Calculated properties

gaseous LaCl2I, name: dichloroiodolanthanum
functional: ωB97X-D3(BJ)
La Hirshfeld charge: 0.90 e
Hirshfeld partial charge on each chlorine atom: -0.32 e
I Hirshfeld charge: -0.26 e

carbon [Fd-3m], interstitial carbon adjacent to interstitial carbon, charge +1, C2h symmetry, atom: one of the defect's two C, with 3 C as neighbours
functional: r²SCAN
remark: the defect has a further local mode, which wasn't calculated
largest eigenvalue of the on-site force-constant matrix (all other atoms held fixed): 115.2 eV/Å²
self-force constant along the middle principal axis with the rest of the lattice frozen: 81.1 eV/Å²
on-site force constant along the softest direction (all other atoms fixed): 18.8 eV/Å²

amorphous gallium-zinc oxide (1:2 Ga:Zn), Zn atom (neighbours O at 1.87, 1.93 and 1.94 Å; nearest metal Ga at 2.79 Å; 1.6 Å from the defect) at an O vacancy (charge +1; the missing O was bonded to 1 Ga and 2 Zn; nearest metals Zn at 1.6 Å, Ga at 1.8 Å, Zn at 2.4 Å, Ga at 3.2 Å and Zn at 3.4 Å)
functional: HSE06 on r2SCAN geometries
remark: not checked against measurements; a learned potential made the glass; the isotropic part lacks core polarization; this form is never the stable one in HSE06
isotropic HFCC of ⁶⁷Zn: 101 MHz
⁶⁷Zn hyperfine principal value (smallest in magnitude): 89.0 MHz
principal ⁶⁷Zn hyperfine coupling constant of intermediate magnitude: 92.0 MHz
principal ⁶⁷Zn HFCC (largest in magnitude): 121 MHz

clean Ru(0001), HfCl4 adsorbed on a full inhibitor layer of butanoic acid (bound by nPrCOOH → C4H7O2* + ½ H2; 6.3 per nm²), less one molecule per cell,, 1.57 nm² cell
functional: r2SCAN+rVV10
minimum Hf(molecule)–C(inhibitor) distance: 3.78 Å
vertical distance of the precursor's Hf above the undisturbed layer's highest heavy atom: 3.0 Å
sum of the Bader net atomic charges over the adsorbed molecule: 0.00 e

clean W(110), reaction MoCl5 → MoCl4* + Cl* at a full inhibitor layer of acetylacetone (enol) (bound by Hacac → C5H7O2* + ½ H2; 2.7 per nm²), 1.48 nm² cell
functional: r2SCAN+rVV10
remark: not checked against measurements; other bonds change too; the inhibitors move aside, over an unknown barrier
energy of the adsorbed products relative to the separated reactants: -1.93 eV

zincblende Si₀.₅Ge₀.₅ [F-43m], substitutional rhodium impurity at the silicon site, an ordered alloy, net spin 0 μB at charge +1 and 1 μB at charge 0
functional: HSE06
remark: the same atoms are lower as another defect; from an extrapolated curve; such barriers missed their lab check, and real ones can be far lower
ΔEb for electron capture, q = +1 (classical, from potential energy curves along the configuration coordinate): 0.46 eV
classical hole-capture energy barrier from the crossing of the configuration-coordinate curves, initial charge 0: 0.24 eV

O vacancy near the amorphous Al₂O₃/β-Ga₂O₃(-201) interface, 1.1 Å into the amorphous Al2O3 from interface 1
functional: r²SCAN
remark: one site in one model; a lower structure may be missing; the same calculation in HSE06 missed its lab check
(+2/0) charge transition level above the VBM of β-Ga₂O₃: 2.70 eV

clean NiAl(110) surface, F atom (bonded to 2 Al of the surface) of reacted CF2 (split into CF (on Al and Ni) and F (on Al)), coverage 1.08 per nm²
functional: r2SCAN on r2SCAN+rVV10 geometries
remark: other products may be lower
F Bader charge (ground state): -0.94 e
Bader charge of F with the core hole (hole charge included): -0.17 e
core-hole-induced increase in the adsorbate's Bader electron count (overestimates CT): 0.24

bare amorphous InGaZnO₄ substrate, surface Zn atom (bonded to 3 O, and to O of the adsorbate; 1.6 Å below the adsorbate-free surface's top heavy atom) beside intact adsorbed iPrOH, coverage 0.86 per nm²
functional: r2SCAN on r2SCAN+rVV10 geometries
remark: one small patch, and a learned potential made the glass
Zn Bader charge (ground state): 1.31 e
Bader charge of Zn with the core hole (hole charge included): 1.91 e

2-atom gold cluster supported on bare β-Mo₂N(001), lowest form found, unreacted with the surface
functional: r2SCAN+rVV10
remark: this method missed its lab check; the slab's magnetism may be an artefact
energy gain per atom on clustering of isolated adatoms (positive if clustering is favorable): -0.88 eV
ΔE for detaching one adatom to infinite separation on the surface: -1.76 eV
E_f/atom, referenced to the bulk metal: 0.72 eV
cohesive energy per atom of the adsorbed cluster, including its bonding to the surface, vs. free atoms (positive = bound): 3.10 eV

reaction NH₃* + Cl* → NH₂* + HCl* on Al-terminated θ-CuAl₂(001)
functional: rev-vdW-DF2
remark: this method missed its lab check; a lower minimum lies just before the saddle
activation barrier with respect to the separately adsorbed reactants: 1.63 eV

B2 MgRh, averaged over orientations, single crystal with fully diffuse surfaces
functional: r2SCAN + SOC + a Boltzmann size-effect model
remark: not checked against measurements; its bulk resistivity comes from a calculation that missed its lab check
ρ(295 K) of a square wire, w = h = 5 nm: 19.6 μΩ-cm
ρ(295 K) of a square wire, w = h = 10 nm: 12.0 μΩ-cm
ρ(295 K) of a square wire, w = h = 20 nm: 8.10 μΩ-cm
ρ(295 K) of a square wire, w = h = 50 nm: 5.77 μΩ-cm

CO* dissociation to C* and O* on the Al/Sc termination of Al₃Sc(111)
functional: harmonic transition-state theory on RPBE//rev-vdW-DF2
remark: an adsorbed atom has sunk below the surface; no saddle, as the path falls straight to the products
log₁₀(k_−1/s⁻¹), reverse step, per site with θ = 1 for each reacting adsorbate, T = 300 °C: -10.8

P21/c monoclinic phase of HfO₂ with In dopants on 3.12% of cation sites and Ta co-dopants on 3.12%, stress-free, one quasi-random Hf30InTaO64 cell
functional: PBEsol
remark: not checked against measurements
calculated band gap (counting any defect levels): 3.61 eV

adsorbed SiCl₄ on amorphous Ta₂O₅ at an OH coverage of 4.7 groups per nm², coverage 0.79 per nm², reacted: split into SiCl3 (on O) and Cl (unbound), 1 Si-Cl bond opened
functional: HSE06-D3//r2SCAN+rVV10
remark: not checked against measurements; one small patch, and a learned potential made the glass; the surface is metastable, as it has a lower form; other products may be lower
ΔE_ads, reactive, from the gas phase (exothermic < 0): -1.97 eV

amorphous In-Ga-Zn oxide (In:Ga:Zn = 4:2:3), In atom (bonded to 5 O at 2.10 to 2.16 Å), defect-free, quenched sample 6
functional: HSE06 on r2SCAN geometries
remark: such values missed their lab check, which had only other elements; a learned potential made the glass; the sign means little, as η is near 1
nuclear quadrupole interaction constant C_Q(¹¹⁵In): -122 MHz

wurtzite GaN [P63mc], F on N's site next to interstitial H, charge +1, C1 symmetry, local vibrational mode: the highest of 4
functional: RPBE at r2SCAN's lattice
harmonic mode frequency ω (72-site supercell, Brillouin zone sampled at one point): 1914 cm^-1

amorphous indium-gallium oxide (3:1 In:Ga), In atom (bonded to 6 O at 2.10 to 2.42 Å), defect-free, quenched sample 3
functional: HSE06 on r2SCAN geometries
remark: such values missed their lab check, which had only other elements; a learned potential made the glass
nuclear quadrupole interaction constant C_Q(¹¹⁵In): 208 MHz

AlCl₃ on non-crystalline Si₃N₄ with surface densities of 4.3 NH₂ and 4.3 NH per nm², coverage 0.86 per nm², intact
functional: HSE06-D3//r2SCAN+rVV10
remark: not checked against measurements; one small patch, and a learned potential made the glass; counts from the monomer, though the vapour can be largely dimers; the surface is metastable, as it has a lower form
adsorption energy E_ads (negative = exothermic): -2.73 eV

GaMe3 adsorbed on a free monolayer of MoS2, coverage 0.72 per nm², intact
functional: rev-vdW-DF2//r2SCAN+rVV10
remark: not checked against measurements
adsorption energy E_ads (negative = exothermic): -0.47 eV

F atom transfer from adsorbed SiHF₂ to the Si-terminated NiSi₂(111) surface, leaving SiHF*
functional: harmonic transition-state theory on r2SCAN+rVV10//rev-vdW-DF2
remark: the same calculation in rev-vdW-DF2 missed its lab check on barriers
log10 of the forward rate constant in s⁻¹ at 200 °C: 1.7
log10 of the forward rate constant in s⁻¹ at 300 °C: 3.5
log10 of the forward rate constant in s⁻¹ at 400 °C: 4.8
log₁₀(k_−1/s⁻¹), reverse step, per site with θ = 1 for each reacting adsorbate, T = 300 °C: 5.1

CH₃(ads) on Rh(111) with an initial acetylacetonate coverage of 1.9 per nm², 1.57 nm² cell, acac: acetylacetonate
functional: rev-vdW-DF2
remark: this method missed its lab check on clean surfaces; the clean surface's cell may differ in width
weakening of adsorption relative to the clean surface (positive if weaker): 0.03 eV

dried a-SiO₂ with strained, exposed Si sites and 1.4 free OH/nm², reaction GeCl4 → GeCl3* + Cl* (opening one of the surface's Si-O bonds), 1.45 nm² cell
functional: ωB97M-V//r2SCAN+rVV10
remark: not checked against measurements; one patch of a glass that a learned potential made; the slab has a lower form
energy of the adsorbed products relative to the separated reactants: -1.06 eV

ion-pair production in the gas phase (e + Cd(OH)₂ → Cd(OH)⁺ + OH⁻ + e)
functional: B2GP-PLYP-D3(BJ)//ωB97X-D3(BJ)
remark: not checked against measurements
0 K thermochemical threshold energy: 10.08 eV

amorphous In-Ga-Zn oxide (In:Ga:Zn = 2:1:1), O atom (bonded to 3 In and 1 Zn; 3.50 Å from the defect) at interstitial H (charge -1; as H on metal; nearest metals Zn at 1.6 Å, Ga at 1.8 Å, In at 3.0 Å, In at 3.2 Å and Zn at 3.3 Å)
functional: LAK on r2SCAN geometries
remark: such values missed their lab check; a learned potential made the glass; usually not the lowest form at this charge; the sign means little, as η is near 1
¹⁷O quadrupole coupling constant (C_Q): 1.65 MHz

antipolar o-HfO₂ (Pbca) with 3.12% Ba cation substitution compensated by 1.56% vacancies on the O sublattice, clamped to the polar phase's (001) plane at +2% biaxial strain, in its own lowest orientation, one quasi-random Hf31BaO63 cell
functional: r²SCAN
remark: not checked against measurements
shortest pseudocubic lattice parameter: 4.949 Å
intermediate-length cell edge in the pseudocubic setting: 5.134 Å
long-axis lattice parameter of the pseudocubic cell: 5.375 Å

gaseous tris(dimethylamido)(isopropyl)tin (Sn(iPr)(NMe2)3), C atom (bonded to 3 H and C; one of 2 alike), isolated molecule
functional: RPBE ΔSCF on r2SCAN+rVV10 geometries
C 1s BE (vs. E_vac, one-point calibration to experiment): 290.38 eV
XPS chemical shift of C 1s vs. C bonded to 4 H in CH₄(g): -0.46 eV

monoclinic HfO2 [P21/c], F on O's site next to Sn on Hf's site, in its lowest form at each charge
functional: r²SCAN
remark: not checked against measurements
charge-state -1 relaxation volume, Fermi level pinned to the valence band edge: 14.6 Å³
relaxation volume for q = -1, EF at the CBM: 13.7 Å³
gradient of formation energy against tensile biaxial strain, (001) plane, charge -1, p-type limit (EF at VBM): -211 meV/%
formation energy change per unit tensile strain under [100] uniaxial stress, q = -1, EF at the valence band maximum: -123 meV/%

gaseous SiH2(NMe2)2, name: bis(dimethylamino)silane
functional: B2GP-PLYP-D3(BJ)//ωB97X-D3(BJ)
remark: not checked against measurements
vertical ionization potential: 8.28 eV
adiabatic ionization potential: 7.53 eV

antipolar o-Hf₀.₅Zr₀.₅O₂ (Pbca) with 3.12% Ca cation substitution compensated by 1.56% vacancies on the O sublattice, clamped to the polar phase's (001) plane at +1% biaxial strain, in its own lowest orientation, one quasi-random Zr16Hf15CaO63 cell
functional: r2SCAN+rVV10
remark: not checked against measurements
calculated band gap (counting any defect levels): 4.34 eV

gaseous Zr(NHMe)(OMe)3, name: trimethoxo(methylamido)zirconium
functional: ωB97M-V//ωB97X-D3(BJ)
remark: not checked against measurements
vertical ionization potential: 8.20 eV
adiabatic ionization potential: 7.52 eV

clean Si(001)-2×1, strained by −3.0% in its plane, reaction C (adatom) + Si (top layer) → C (top layer) + Si (adatom) (incorporation of an adatom), 2.22 nm² cell
functional: r2SCAN+rVV10
mean bond length ⟨d(C–host)⟩ in the adatom configuration: 1.81 Å
mean C-host bond distance (C in the surface layer): 1.83 Å